DFT results

Within r2SCAN with HSE06 band edges, a substitutional N impurity at the S site (N_S) in ordered Mg0.4Zn0.6Se0.2S0.8 (I-4m2) (4f site at (0, 0.5, 0.64), at the chemical potential limit giving the lowest defect formation energy) is found to have a formation energy with Fermi level at valence band top (charge +2) of 2.48 eV, a formation energy with Fermi level at valence band top (charge 0) of 2.61 eV and a formation energy with Fermi level at valence band top (charge -1) of 3.45 eV.
Within r2SCAN with HSE06 band edges, a Na-on-Rb antisite defect (Na_Rb) in Rb2NaHoF6 (I4/m) (in the growth regime where the defect forms most readily) is found to have a formation energy with Fermi level at valence band top (charge +1) of -1.27 eV, a formation energy with Fermi level at valence band top (charge 0) of 0.85 eV, a formation energy with Fermi level at valence band top (charge -1) of 9.42 eV and a formation energy with Fermi level at valence band top (charge -2) of 18.45 eV.
Within r2SCAN+rVV10 with HSE06 band edges, K on Ba's site in BaCa5Te6 (C2/m) (in the growth that favours it most) is found to have a formation energy with Fermi level at valence band top (charge 0) of 0.71 eV and a formation energy with Fermi level at valence band top (charge -1) of 0.76 eV.
Within r2SCAN with HSE06 band edges, the N self-interstitial (N_i) in YWN3 (C2/c) (in the growth regime where the defect forms most readily) (remark: further charges may be stable) is found to have a formation energy with Fermi level at valence band top (charge +3) of 0.28 eV, a formation energy with Fermi level at valence band top (charge +2) of 1.25 eV, a formation energy with Fermi level at valence band top (charge +1) of 2.19 eV, a formation energy with Fermi level at valence band top (charge 0) of 3.61 eV, a formation energy with Fermi level at valence band top (charge -1) of 5.43 eV and a formation energy with Fermi level at valence band top (charge -2) of 8.73 eV.
A substitutional Mg impurity at the Cu site (Mg_Cu) in wurtzite-stannite Cu2HgGeS4 (Pmn21) (in the growth regime where the defect forms most readily) was studied in r2SCAN with HSE06 band edges (remark: further charges may be stable), where its formation energy with Fermi level at valence band top (charge +1) equals -0.10 eV and its formation energy with Fermi level at valence band top (charge 0) equals 1.07 eV.
Within r2SCAN with HSE06 band edges, a substitutional C impurity at the O site (C_O) in rock-salt SrO (in the growth regime where the defect forms most readily) (remark: further charges may be stable) is found to have a formation energy with Fermi level at valence band top (charge -2) of 10.87 eV.
A Zn-on-Se antisite defect (Zn_Se) in ZnRh2Se4 (Fd-3m) (in the growth regime where the defect forms most readily) was studied in r2SCAN with HSE06 band edges (remark: further charges may be stable), where its formation energy with Fermi level at valence band top (charge +1) equals 1.52 eV and its formation energy with Fermi level at valence band top (charge 0) equals 2.81 eV.
The Sc self-interstitial (Sc_i) in Sc4C3 (I-43d) (in the growth regime where the defect forms most readily) was studied in r2SCAN with HSE06 band edges (remark: further charges may be stable), where its formation energy with Fermi level at valence band top (charge +3) equals 5.31 eV, its formation energy with Fermi level at valence band top (charge +2) equals 5.50 eV, its formation energy with Fermi level at valence band top (charge +1) equals 5.91 eV and its formation energy with Fermi level at valence band top (charge 0) equals 6.81 eV.